BiCa4Sr12As3Te10 (space group Pm), (001) face / r2SCAN+rVV10 / γ_surf 0.58 J/m^2
Cd2MgO3 (space group Cmc2_1), (110) face / r²SCAN / γ_surf 1.12 J/m^2
Co16Nb15TiGe12Si4 (space group R3m), (11-20) face, non-spin-polarized / r²SCAN / γ_surf 2.59 J/m^2
SrLi2Br4 (space group C2/m), (40-1) face / r²SCAN / γ_surf 0.20 J/m^2
TaGa4Zn8Sb3N16 (space group P1), (130) face / r²SCAN / γ_surf 1.40 J/m^2
Se7S2 (space group C2), (110) surface / r2SCAN+rVV10 / γ_surf 0.17 J/m^2
ReV2 (space group I4/mmm), (102) face / LDA / γ_surf 3.76 J/m^2
Ga2S3 (gallium(III) sulfide) (space group C222_1), (110) face / r²SCAN / γ_surf 0.43 J/m^2
Ir3RhP2 (space group I4_1md), (100) face / r²SCAN / γ_surf 2.03 J/m^2
Sc3Ge6SbTe12 (space group P-1), (11-1) face / r2SCAN+rVV10 / γ_surf 0.43 J/m^2
monoclinic WCaSr2O6, (001) face / r2SCAN+rVV10 / γ_surf 1.29 J/m^2
W2TaAl2LiN6 (space group C222_1), (001) face / r²SCAN (remark: may be polar) / γ_surf 2.66 J/m^2
La12IrIn4 (space group Im-3m), (100) surface / r²SCAN / γ_surf 0.77 J/m^2
AlTaO4 (aluminum tantalate) (space group C2/m), (010) face / r2SCAN+rVV10 / γ_surf 1.32 J/m^2
V2Bi3Br4 (space group P-1), (112) face / r2SCAN+rVV10 (remark: perhaps lowered by a distortion) / γ_surf 0.40 J/m^2
SnO (space group Pca21), (010) surface / r²SCAN / γ_surf 0.07 J/m^2